Computed values

With LDA, we obtain for Ca2Ti2SnO8 [C2/m] (-1.5% uniaxial strain along [001]) (remark: doubtful) a CBM effective mass of 2.19 mₑ. Calculations on β-silver gallate (-1% biaxial strain in the (100) plane) with TM yield a CBM effective mass of 0.23 mₑ. With mBJ, we obtain for Li2O [Pnma] (+0.75% uniaxial strain along [001]) (remark: doubtful: the differences between the cells may be largely numerical noise or rounding) a CBM effective mass of 0.79 mₑ. Calculations on MgAgAlSe3 [Cm] with HSE06 yield a CBM effective mass of 0.19 mₑ. With EV93, we obtain for KLiZnTe2 [I-4m2] a CBM effective mass of 0.23 mₑ. With PBEsol+SOC, we obtain for cesium hexachloroplutonate(IV) [P-3m1] (remark: doubtful: the gap is so narrow that the bands may be inverted) a CBM effective mass of 5.73 mₑ. With r2SCAN, we obtain for Na2InGaS4 [Amm2] a CBM effective mass of 0.26 mₑ. With rVV10, we obtain for C5H4N2O3S2 [P-1] (-1.2% biaxial strain in the (001) plane) (remark: doubtful: the cell isn't fully relaxed) a CBM effective mass of 2.35 mₑ. Calculations on carbon dioxide [P42/mnm] with revTPSS yield a CBM effective mass of 0.73 mₑ. Calculations on RbKPb2As2 [P3m1] with r2SCAN yield a CBM effective mass of 0.34 mₑ. With PBEsol, we obtain for Cd4SSe2Te [Pmm2] (at 2 GPa) a CBM effective mass of 0.06 mₑ. Calculations on C2H4N2Te2 [P21/c] with HSE06+D3 yield a CBM effective mass of 1.05 mₑ. With rVV10, we obtain for C4H10 [P21/c] (at 3 GPa) a CBM effective mass of 1.80 mₑ. Calculations on Sr4TeSe3 [Imma] with PBEsol yield a CBM effective mass of 0.36 mₑ. With AM05, we obtain for Cs2SrSnGeS4 [Cm] a CBM effective mass of 0.46 mₑ. With LDA, we obtain for α-elemental boron [R-3m] (+2.4% biaxial strain in the (11-20) plane, other dimensions held) a CBM effective mass of 0.67 mₑ. Measurements on unstrained B (β-rhombohedral, R-3m) find an electron mass of 4.5 m_e. With HSE06, we obtain for InAl3STe5 [Cm] (at 3 GPa) (remark: doubtful) a CBM effective mass of 0.25 mₑ. Calculations on MgHg2Zn2Se5 [C2221] with LDA yield a CBM effective mass of 0.04 mₑ. With r²SCAN+rVV10, we obtain for Tl2SnF2Cl4 [C2/m] (+2% biaxial strain in the (001) plane) a CBM effective mass of 0.82 mₑ. Calculations on tricalcium diarsenide [P63/mmc] with GLLB-SC yield a CBM effective mass of 0.25 mₑ. With LDA, we obtain for Ag3P11 [Cm] (remark: doubtful) a CBM effective mass of 0.30 mₑ. Calculations on Bi2Si3O9 [P63/m] (+1.5% biaxial strain in the (10-10) plane, other dimensions held) with PBEsol yield a CBM effective mass of 0.79 mₑ. Calculations on Tl4CdHgSi2S8 [P-42m] with HSE06 yield a CBM effective mass of 0.39 mₑ. Calculations on Ga4B3As7 [R3] with PBEsol yield a CBM effective mass of 0.31 mₑ. Calculations on Cd2Be4Se3Te3 [P3m1] with r2SCAN yield a CBM effective mass of 0.20 mₑ. Calculations on TeAsBr [P21/m] with LDA yield a CBM effective mass of 0.33 mₑ. With optB86b-vdW, we obtain for hcp Ar [P63/mmc] a CBM effective mass of 0.61 mₑ. As measured, Ar (solid, Fm-3m) has an electron mass of 0.45 m_e (from Wannier series of methyl iodide impurity, impurity absorption spectra). With r2SCAN, we obtain for Ca3HfTiO7 [I4mm] (at 8 GPa) a CBM effective mass of 0.67 mₑ. With r2SCAN, we obtain for Cd3Zn2Se3Te2 [Cm] (-0.75% uniaxial strain along [100]) a CBM effective mass of 0.10 mₑ. Calculations on C3H6N10O3 [P1] (at 4 GPa) with r²SCAN+D3(BJ) (remark: doubtful) yield a CBM effective mass of 4.65 mₑ. Calculations on NaMnPO5 [P-1] with PBEsol (remark: doubtful) yield a CBM effective mass of 2.19 mₑ. Calculations on thortveitite-type indium pyrosilicate with AK13 yield a CBM effective mass of 0.47 mₑ.